[DFT-HSE06] monoclinic HfO2 (space group P21/c), scandium incorporated on the hafnium sublattice adjacent to carbon incorporated on the oxygen sublattice, charge +2, spin 1/2, on the O site with 3 Hf at a mean 2.08 Å, about C1 symmetry, nucleus: Sc with 6 O at 2.04 to 2.24 Å and 1 C at 2.65 Å, part of the defect, 2.65 Å from the atom with the most spin (remark: not checked against measurements; the sign means little, as η is near 1): C_Q(⁴⁵Sc) = -20.3 MHz, asymmetry parameter of the electric-field-gradient (EFG) tensor = 0.99